DFT results

| crystal | space group | method | result |
|---|---|---|---|
| Sc<sub>2</sub>RhAs<sub>2</sub> | #194 | r2SCAN | electric field gradient (EFG) V<sub>zz</sub> at scandium nuclei 0.87 ×10²¹ V/m²; asymmetry parameter η of the Sc EFG tensor 0.00; magnitude of e²qQ/h at the Sc site 4.63 MHz; Sc NQR frequency ν<sub>NQR</sub> (highest line) 0.991 MHz; electric field gradient (EFG) V<sub>zz</sub> at rhodium nuclei 10.3 ×10²¹ V/m²; asymmetry parameter η of the Rh EFG tensor 0.00 |
| NaIn<sub>2</sub>WF<sub>8</sub> | #12 | r2SCAN+U | electric field gradient (EFG) V<sub>zz</sub> at sodium nuclei 1.64 ×10²¹ V/m²; asymmetry parameter η of the Na EFG tensor 0.27; magnitude of e²qQ/h at the Na site 4.11 MHz; Na NQR frequency ν<sub>NQR</sub> (highest line) 2.08 MHz; electric field gradient (EFG) V<sub>zz</sub> at indium nuclei -16.3 ×10²¹ V/m²; asymmetry parameter η of the In EFG tensor 0.10 |